Calculated properties

Compound; Symmetry; System; Theory; Remark; Result
MnAl2Ge; Cmcm; spins alternating (001) planes; LDA; -; net magnetization 0.00 μB/atom
HfPdP; No. 189; -; PET-OMat-S (machine-learned potential); -; lowest ω_opt(Γ) (< 0 if imaginary) 79.85 1/cm
CrFePt6; No. 123; -; PBEsol+DMFT; -; "long-time d-shell moment in the paramagnet (maximum over sites) 3.342 μ_B; largest equal-time local magnetic moment of any d shell 3.633 μ_B"
BiSc3O6; R-3; -; LDA; -; "threshold energy for strong absorption (10 per micrometer) 3.773 eV; reflectance (589 nm) 18.02 %; refractive index at a wavelength of 589 nm 2.475; k at 589 nm 0.000; refractive index at a wavelength of 193 nm 2.113; k at 193 nm 1.584"
Ba2CN2H2; No. 164; -; B1WC; without LO-TO splitting; top zone-centre optical mode 2116 1/cm
ordered PuSe0.25S0.75; No. 221; +2.4% (001) biaxial strain, out-of-plane dimension fixed; HSEsol; -; calculated VBM–CBM gap 0.00 eV
CaLi; No. 221; -; HSE06; -; "electronic density of states near the Fermi level (within about 0.2 eV) 0.666 states/eV per atom; average Fermi velocity 7.554 10⁵ m/s; shear modulus (VRH average) 8.17 GPa; Young's modulus (Voigt–Reuss–Hill average) 21.00 GPa; single-crystal elastic constant C11 23.54 GPa; single-crystal elastic constant C12 12.69 GPa"
NpSi2; No. 15; (001) in-plane biaxial strain of +4.5%; PBEsol+SOC; -; "electronic density of states near the Fermi level (within about 0.4 eV) 1.674 states/eV per atom; maximum local spin moment 3.095 μ_B; magnitude of the largest atomic orbital magnetic moment 2.834 μ_B"